PBEsol (partly with r2SCAN force constants) + T-matrix and Boltzmann transport predicts that a substitutional Ta impurity at the Al site in alpha-Al2O3 (neutral defect with 2 unpaired electrons, concentration 1 × 10²⁰ cm⁻³) (remark: the same calculation in r2SCAN missed its lab check; leaves out scattering by the defect's spin or reorientation; sensitive to a small gap between the defect's levels) has a mean phonon-defect scattering rate τ⁻¹ at a frequency of 2 THz of 6.9 ns⁻¹, a mean phonon-defect scattering rate τ⁻¹ at a frequency of 3 THz of 140 ns⁻¹, a mean phonon-defect scattering rate τ⁻¹ at a frequency of 4 THz of 460 ns⁻¹, a mean phonon-defect scattering rate τ⁻¹ at a frequency of 6 THz of 160 ns⁻¹, a mean phonon-defect scattering rate τ⁻¹ at a frequency of 8 THz of 140 ns⁻¹ and a mean phonon-defect scattering rate τ⁻¹ at a frequency of 12 THz of 140 ns⁻¹.
RPBE gives diffusion of the pair of substitutional Zn and a vacancy on Al sites along the Σ5 (310)[001] symmetric tilt grain boundary in L12 Al3Sc (remark: not checked against measurements) a defect segregation energy with respect to bulk Al3Sc (negative = bound) of -1.12 eV.
optB88-vdW//rev-vdW-DF2 predicts that *HCOOH → *CHOH + *O on CH2CHCH2*-precovered Mo(110), 2.7 CH2CHCH2* nm⁻² (lateral cell area: 1.12 nm²) (remark: the same calculation in rev-vdW-DF2 missed its lab check on clean surfaces' barriers; any barrier to entering the layer is left out) has a TS energy vs. gas-phase reactant of -1.17 eV.
LDA gives rock-salt GaN co-doped with 4.17 at.% Sr and 4.17 at.% Si (cation basis) (stress-free, Ga44Sr2Si2N48 SQS supercell, one configuration) (remark: not checked against measurements) a unit-cell parameter a of 4.225 Å.
TASK gives a silicon vacancy close to the interface between a SiO2 overlayer and 4H-SiC(11-20) (site bonded to 3 C + 1 O, 4H-SiC region, 0.7 Å from interface 2) (remark: one site in one model; the defect moves or rebonds away from this site; includes a wider rearrangement of the stack; its rebonding leaves an atom further out short of a bond; the same calculation in HSE06 missed its lab check) a thermodynamic transition level ε(+1/-1) relative to the 4H-SiC valence band maximum of 1.70 eV and a thermodynamic transition level ε(-1/-2) relative to the 4H-SiC valence band maximum of 2.26 eV.
DD-r2SCAN gives a substitutional N impurity at the O site next to a substitutional Sn impurity at the Ga site in InGaZnO4 (space group P2/m, No. 10) (cation-ordered cell, O site with 2 Ga + 2 Zn neighbours and average bond length 2.03 Å, M = 1 μB at charge +3, M = 0 μB at charge +2) (remark: one charge is never the lowest (negative U); the pair isn't bound at some charges; such values missed their lab check) a vertical emission energy for radiative capture of an electron by the defect in charge state +3 of 1.37 eV and an E_opt (vertical), hole photoionization to the valence band from charge +3 of 2.71 eV.
r2SCAN predicts that HfO2 + 6.25 at.% Sr (cation basis), orthorhombic Pbca, antipolar, with 3.12% of O sites empty to balance the dopant charge (in-plane cell vectors of the polar phase's (111) plane scaled by +2% biaxial strain, own orientation of lowest energy, one special quasi-random Hf30Sr2O62 cell) (remark: not checked against measurements; the polar phase is strongly distorted) has a relative energy with respect to the ferroelectric Pca2_1 film of -9.1 meV per formula unit.
ωB97X-D3(BJ) predicts that SiH2ClNH2 + NH3 → SiH2(NH2)2 + HCl (gas-phase protonolysis) has a ΔS of reaction at 1 bar and 298 K of -3.6 J/(mol K) and a zero-point energy correction to the reaction enthalpy of -8.8 kJ/mol.
r2SCAN predicts that a Ga atom (with a share of the trapped electrons; neighbours O at 1.81, 1.84 and 1.87 Å; nearest metal In at 2.65 Å; 2.96 Å from the defect) at interstitial H (charge -1; as a hydroxyl; nearest metals Zn at 2.5 Å, Zn at 2.7 Å, Zn at 2.8 Å, Zn at 2.8 Å and Ga at 3.0 Å) in amorphous phase of In-Ga-Zn-O with 1:1:4 cation stoichiometry (remark: a learned potential made the glass; metals trap two of the electrons, and in HSE06 such forms are almost never as stable as charge +1) has an excess s-electron population in the atomic sphere over that of the same atom in the absence of the defect of 0.05.
r2SCAN gives a Zn atom (bonded to 4 O; to 5 O without the defect; 3.01 Å from the defect) at an O vacancy holding two H (charge 0; as two H on metals; the missing O was bonded to 2 Ga and 1 Zn; nearest metals Ga at 1.8 Å, Zn at 2.0 Å, Zn at 3.0 Å, Zn at 3.1 Å and Ga at 3.2 Å) in gallium zinc oxide (amorphous, 1 Ga per 1 Zn) (remark: not checked against measurements; a learned potential made the glass; includes a lasting rearrangement of the glass; with the core hole its sign may differ) a Zn 1s BE shift (initial state only) vs. mean Zn BE of the defect-free film of -0.08 eV and an initial-state chemical shift of the Zn 1s XPS binding energy from the same atom's defect-free value of -0.18 eV.
r2SCAN+rVV10 gives a P4mm PbZr0.5Ti0.5O3(001) slab between two SrO-terminated SrVO3(001) electrodes held at the same potential (17 cation planes thick, ending in (Zr,Ti)O2, ordered alloy, cubic perovskite SrVO3 strained to fit the film, abrupt single-domain model, at the interface that the polarization points away from) (remark: not checked against measurements) an areal density of Ti(film)–Sr(electrode) contacts of 12.6 per nm², a d_min(Ti_film–Sr_electrode) of 3.47 Å and an average contact length d_avg from titanium in the film to strontium in the electrode of 3.47 Å.
HSE06 predicts that H at an O vacancy near the interface of HfO2/SiO2 on Si(001) (structural model 2) (at a depth of 0.0 Å in Si, measured from interface 1 between its upper (001) face and SiO2) (remark: one site in one model; not checked against measurements) has a detachment energy of hydrogen as a free atom, with the charge state staying at 0 of 1.37 eV, a hydrogen binding energy referenced to the free atom for a Fermi level at the silicon valence band edge (positive when bound) of 2.28 eV, a binding energy relative to an isolated H atom with the Fermi level at Si midgap (positive = bound) of 1.72 eV and an E_bind (isolated H atom reference, EF = E_CBM(Si), > 0 if bound) of 1.71 eV.
HSE06 gives Sn on Zn's site near the interface of amorphous Al2O3 on amorphous InGaZn4O7 (7.0 Å into the amorphous InGaZn4O7 from interface 2, at a site bonded to 4 O, Fermi level at the VBM of amorphous InGaZn4O7, against grey Sn and hcp Zn) (remark: one site in one model; a hybrid's energy for a metal is a doubtful reference; not checked against measurements) a defect formation energy in charge state +2 of -4.14 eV.
DD-r2SCAN gives a substitutional Be impurity at the Si site next to a substitutional Sc impurity at the Si site in 4H-SiC (space group P63mc, No. 186) (lowest-energy structure taken separately for each charge) (remark: not checked against measurements) a lowest principal value of the defect elastic dipole, q = -2, Fermi energy at the valence-band maximum (expansion positive) of 8.4 eV, an elastic dipole tensor, middle principal component, q = -2, EF at VBM, positive if the defect expands the lattice of 13.2 eV and a largest elastic dipole eigenvalue at charge -2, Fermi energy at the valence-band maximum (positive if the lattice expands) of 13.9 eV.
binary-encounter-Bethe (BEB) theory on G0W0 levels//ωB97X-D3(BJ) gives gaseous Ru(cod)(CO)2 (name: dicarbonyl(1,5-cyclooctadiene)ruthenium) (remark: not checked against measurements) a total ionization cross section at an incident electron energy of 50 eV of 33.0 Å², a total ionization cross section at an incident electron energy of 70 eV of 34.9 Å², a total ionization cross section at an incident electron energy of 100 eV of 34.1 Å², a total ionization cross section at an incident electron energy of 200 eV of 27.3 Å², a total ionization cross section at an incident electron energy of 500 eV of 16.2 Å² and a total ionization cross section at an incident electron energy of 1000 eV of 9.85 Å².
PBEsol predicts that the band of the Mo-O stretch of O bonded to Ge and Mo (one mode per cell) at the reacting site after the step MoO2Cl2 → MoO2Cl* + Cl* on clean Ge(100)-p(2×2) with buckled dimers (A_cell = 1.3 nm²) (remark: the product may have lower forms) has a harmonic vibrational frequency of 686 cm^-1.